DFT results

| Compound | Symmetry | System | Functional | Result |
|---|---|---|---|---|
| CaNiCu4 | P-6m2 | - | PBEsol | electronic DOS in a window of about ±0.2 eV centered on the Fermi energy 0.361 states/eV per atom; shear modulus (VRH average) 55.69 GPa; E_VRH 144.0 GPa; stiffness matrix element C11 174.4 GPa; stiffness matrix element C12 73.95 GPa; stiffness matrix element C13 81.62 GPa |
| CoNi2Cu | P4/mmm | - | LDA | electronic DOS in a window of about ±0.2 eV centered on the Fermi energy 0.817 states/eV per atom; average Fermi velocity 3.400 10⁵ m/s; spin polarization near E_F -56.97 %; maximum spin magnetic moment on a single atom 1.632 Bohr magnetons |
| SnGe5 | Imm2 | +1.5% isotropic strain within the (010) plane | r2SCAN | electronic DOS in a window of about ±0.2 eV centered on the Fermi energy 0.018 states/eV per atom; strain energy per atom 5.062 meV atom⁻¹; average in-plane stress (tensile positive) 2.122 GPa |
| PtAu2Zn | P4/mmm | - | WC | electronic DOS in a window of about ±0.2 eV centered on the Fermi energy 0.170 states/eV per atom; average Fermi velocity 8.042 10⁵ m/s |
| Sr3CuAg2As3 | R32 | -2% isotropic strain within the (10-10) plane | PBEsol | electronic DOS in a window of about ±0.2 eV centered on the Fermi energy 0.190 states/eV per atom; strain energy per atom 7.013 meV atom⁻¹; average in-plane stress (tensile positive) -2.487 GPa |
| V2CuC | R-3m | - | HISS | electronic DOS in a window of about ±0.2 eV centered on the Fermi energy 0.580 states/eV per atom; average Fermi velocity 3.799 10⁵ m/s |
| BeZr | Cmcm | - | SCAN | electronic DOS in a window of about ±0.2 eV centered on the Fermi energy 1.265 states/eV per atom; average Fermi velocity 2.775 10⁵ m/s |
| MgSi2 | R-3m | - | PBEsol | electronic DOS in a window of about ±0.2 eV centered on the Fermi energy 0.273 states/eV per atom; average Fermi velocity 7.887 10⁵ m/s; shear modulus (VRH average) 38.17 GPa; E_VRH 96.32 GPa; stiffness matrix element C11 143.1 GPa; stiffness matrix element C12 45.94 GPa |
| Co4PtAl5 | P4/mmm | +2.25% shear deformation between [110] and [001] | WC | electronic DOS in a window of about ±0.2 eV centered on the Fermi energy 0.347 states/eV per atom |
| YCuGa5 | P4/mmm | - | r2SCAN | electronic DOS in a window of about ±0.2 eV centered on the Fermi energy 0.356 states/eV per atom |
| Al2MoVN4 | P3m1 | - | LDA | electronic DOS in a window of about ±0.2 eV centered on the Fermi energy 0.303 states/eV per atom |
| Fe2PtPd | P4/mmm | - | PBEsol | electronic DOS in a window of about ±0.2 eV centered on the Fermi energy 0.659 states/eV per atom; average Fermi velocity 4.573 10⁵ m/s; spin polarization near E_F -41.88 %; maximum spin magnetic moment on a single atom 2.925 Bohr magnetons |
| Ag4Zn2Ge | Cmmm | - | OFR2 | electronic DOS in a window of about ±0.2 eV centered on the Fermi energy 0.180 states/eV per atom |
| Si2GeSn | P3m1 | external pressure of 1.5 GPa | SCAN | electronic DOS in a window of about ±0.2 eV centered on the Fermi energy 0.091 states/eV per atom |
| ZrMn2 | I4/mmm | - | r2SCAN | electronic DOS in a window of about ±0.2 eV centered on the Fermi energy 1.053 states/eV per atom; average Fermi velocity 3.070 10⁵ m/s |
| Au4Si | I-42m | -4.5% uniaxial deformation along [110], cell otherwise fixed | PBEsol | electronic DOS in a window of about ±0.2 eV centered on the Fermi energy 0.129 states/eV per atom; strain energy per atom 18.88 meV atom⁻¹; σ (uniaxial, tension positive) -8.371 GPa |
| ZnPd2Cu | Fm-3m | -0.8% isotropic strain within the (110) plane | r²SCAN+SOC | electronic DOS in a window of about ±0.2 eV centered on the Fermi energy 0.163 states/eV per atom; average Fermi velocity 10.12 10⁵ m/s; strain energy per atom 1.624 meV atom⁻¹; average in-plane stress (tensile positive) -2.438 GPa |
| Ta4RuCo | I422 | - | optB88-vdW | electronic DOS in a window of about ±0.2 eV centered on the Fermi energy 0.959 states/eV per atom |
| Lu2Ga | I4/mmm | fixed Y2Ga cell | AM05 | electronic DOS in a window of about ±0.2 eV centered on the Fermi energy 0.805 states/eV per atom; average Fermi velocity 3.324 10⁵ m/s |
| NbTa4 | I4/mmm | - | MS-B86bl | electronic DOS in a window of about ±0.2 eV centered on the Fermi energy 1.337 states/eV per atom |
| HfNbWC2 | R3m | - | PBEsol | electronic DOS in a window of about ±0.2 eV centered on the Fermi energy 0.296 states/eV per atom; shear modulus (VRH average) 156.4 GPa; E_VRH 389.6 GPa; stiffness matrix element C11 473.7 GPa; stiffness matrix element C12 104.1 GPa; stiffness matrix element C13 167.5 GPa |
| Y4Au3Cd | P4/mmm | - | r²SCAN+SOC | electronic DOS in a window of about ±0.2 eV centered on the Fermi energy 0.548 states/eV per atom |
| V3NbRu2 | P4/mmm | - | r²SCAN+SOC | electronic DOS in a window of about ±0.2 eV centered on the Fermi energy 1.056 states/eV per atom |
| LaSc2NO2 | P-3m1 | - | r2SCAN | electronic DOS in a window of about ±0.2 eV centered on the Fermi energy 0.183 states/eV per atom; ħω_p (directional average) 3.769 eV; free-carrier plasma energy in the ab plane 4.142 eV; ω_p ∥ c 2.882 eV; direction-averaged ρλ 23.26 10⁻¹⁶ Ω m²; basal-plane resistivity scaling figure of merit (ρ_0λ) 20.26 10⁻¹⁶ Ω m² |